First-principles data

With EAM (force field), we obtain for the (010) surface of MoTi (Cmmm, No. 65) (7.0 Å film) a specific surface energy of 1.76 J m-2.

With DFT-PBEsol, we obtain for the (100) surface of KNi2Se2 (I4/mmm) (3.9 Å film) a specific surface energy of 0.40 J m-2.

Calculations on a free-standing 2D crystal of Pt3Se4Te2 (P3m1, No. 156) (1 layer) with PBE+D3(BJ) yield a heat of formation of -0.30 eV/atom.

Calculations on the (010) surface of YCN (C2/m, No. 12) (9.3 Å film) with DFT-HSE06 yield an electron affinity (EA) of 2.14 eV.

With DFT-PBEsol, we obtain for neutral antisite Te on the Se sublattice (TeSe) (next to 3 Nb) in WNbSe2Te2 (P3m1, No. 156) (24-atom cell) (remark: doubtful) a density of states within about 0.4 eV of the Fermi energy of 0.427 states/eV per atom.

With DFT-r2SCAN, we obtain for the (010) surface of PtIrGeSi (Pmn21, No. 31) (11.0 Å film) a work function Φ of 4.87 eV.

Calculations on a neutral vacancy on the Se sublattice (VSe) (site 1 of 4) in Bi7AsSe4 (P3m1, No. 156) (36-atom cell) with DFT-PBEsol (remark: doubtful) yield a density of states within about 0.4 eV of the Fermi energy of 0.342 states/eV per atom.

Calculations on the (001) surface of rock salt AgCl (16.3 Å film) with PET-OMAD-S (machine-learned potential) yield a specific surface energy of 0.18 J m-2.

Calculations on ordered AlP0.2As0.8 (R3m, No. 160) with rSCAN yield a theoretical maximum gap around the Fermi energy of 1.731 eV and a theoretical energy gap between occupied and unoccupied states of 1.731 eV.

Calculations on a neutral vacancy on the Zn sublattice (VZn) in ZnCu3 (P-6m2, No. 187) (36-atom cell) with DFT-PBE yield a density of states within about 0.4 eV of the Fermi energy of 0.298 states/eV per atom.

As measured, bulk Re3Se4Cl (P-1) has a band gap of 1.58 eV (electronic gap, exfoliated multilayer flakes). With optB88-vdW, we obtain for a free-standing 2D crystal of Re3Se4Cl (P-1, No. 2) (2 layers) a theoretical bandgap of 1.16 eV.

With PBE+D3, we obtain for a neutral vacancy on the Sb sublattice (VSb) in Li6SbBi (R-3m, No. 166) (under -0.5% of biaxial strain in the (0001) plane ({111} on the underlying cubic axes), 32-atom cell) (remark: doubtful: the moment doesn't fit the electron count, so bands are partly filled on this k-mesh) a theoretical energy gap between occupied and unoccupied states of 0.000 eV.